Simulation summary

Within HISS, Zr$_{2}$FeGaC in P4/mmm, #123 (remark: not the ground state) is found to have a density of states within about 0.2 eV of the Fermi energy of 0.242 states/eV per atom, an electron spin polarization in an energy window around E$_{F}$ of 34.66 % and a highest spin moment of any atom of 2.925 Bohr magnetons.

Within r2SCAN+D3(BJ), HfZr$_{2}$S$_{5}$Te in P1, #1 (-2% biaxial strain in the (001) plane) (remark: doubtful) is found to have a CBM effective mass of 0.52 m_e.

Within r²SCAN, Ti$_{5}$Ni$_{3}$ in P4/mmm, #123 (+1.2% biaxial strain in the (001) plane) is found to have an out-of-plane strain ε$_{⊥}$ for the (001) orientation of -1.876 %.

Within optPBE-vdW, Au$_{5}$Zn$_{3}$ in P4/mmm, #123 is found to have a volume per atom of 17 A^3/atom.

MnFeCoNi in R3m, #160 was studied in PET-OMat-S (machine-learned potential), where its softest optical mode frequency at q = 0 (negative if unstable) equals 106.6 cm-1.

YBiO$_{4}$ in I4$_{1}$/amd, #141 (-1.6% biaxial strain in the (001) plane) was studied in HSE, where its computed energy band gap equals 2.5 eV.

Ti$_{3}$Ir$_{2}$PdGaAl$_{2}$ in Amm2, #38 was studied in PET-MAD-S 1.6 (machine-learned potential), where its formation enthalpy equals -0.9 eV atom⁻¹.

Within LAK, Ti$_{4}$CrMoFe$_{2}$ in P4/mmm, #123 (remark: doubtful: the cells may be in different spin or electronic states, so their differences needn't come from the stated change) is found to have a density of states within about 0.2 eV of the Fermi energy of 1.000 states/eV per atom.

MnFeCo$_{2}$Ni$_{4}$ in Pmm2, #25 was studied in GGA-PBEsol, where its volume per atom equals 11 A^3/atom.

CrSbF6 in R-3 (on the lattice of MoSbF6) was studied in GW (G0W0 from HSE06), where its computed energy band gap equals 6.1 eV.

La$_{4}$RhAg$_{3}$ in Pmm2, #25 (-1.5% biaxial strain in the (100) plane) was studied in HSE, where its computed energy band gap equals 0.0 eV.

Y3Ru2Au in P4/mmm was studied in HSE, where its computed energy band gap equals 0.0 eV.

Within HSE, In$_{3}$Al$_{2}$P$_{2}$As$_{3}$ in Imm2, #44 is found to have a computed energy band gap of 1.5 eV.

Within r²SCAN, Cd$_{5}$Al$_{2}$ in C2/c, #15 is found to have a unit-cell parameter a of 13.62 Å, a b-axis lattice constant of 5.304 Å, a lattice parameter c of 8.013 Å, a calculated density of 7.071 g/cc, a mean NN distance of 2.940 Å and an angle β between the conventional lattice vectors a and c of 90.52 deg.

Within r²SCAN, LiCa$_{2}$AgP$_{2}$ in P$\bar{6}$m2, #187 is found to have a softest optical mode frequency at q = 0 (negative if unstable) of 49.62 cm-1.

Hg5SnSe5Te in Pmm2 was studied in GGA-PBEsol, where its formation enthalpy equals -0.1 eV atom⁻¹.

Cu$_{2}$SnSb in Amm2, #38 was studied in DFT-LDA (remark: doubtful), where its density of states within about 0.4 eV of the Fermi energy equals 0.416 states/eV per atom.

Within MACE-MPA-0 (machine-learned potential), NbVB$_{6}$ in Cm, #8 is found to have a formation enthalpy of -0.4 eV atom⁻¹.

Sr$_{2}$ScAuO$_{6}$ in Fm$\bar{3}$m, #225 was studied in GGA-PBEsol, where its volume per atom equals 13 A^3/atom.

Ta$_{7}$Ni in Im$\bar{3}$m, #229 was studied in r²SCAN, where its unit-cell parameter a equals 6.490 Å, its calculated density equals 16.10 g/cc, its mean NN distance equals 2.810 Å, its shortest Ta–neighbor distance in the first coordination shell equals 2.810 Å and its longest Ta bond length in the first coordination shell equals 2.810 Å.

Within SCAN+rVV10, ordered Cd$_{0.25}$Zn$_{0.75}$Se in P$\bar{4}$m2, #115 is found to have a volume per atom of 24 A^3/atom.

Cd4STe3 in P-43m was studied in r²SCAN, where its CBM effective mass equals 0.10 m_e.

C$_{6}$HBr$_{2}$N$_{3}$O$_{6}$ in C2, #5 (at 4.5 GPa) was studied in r2SCAN+rVV10, where its computed energy band gap equals 2.3 eV.

SnTiO$_{3}$ in I4/m, #87 was studied in TPSS (remark: doubtful: it includes the strain energy of another functional's geometry), where its formation enthalpy equals -2.4 eV atom⁻¹.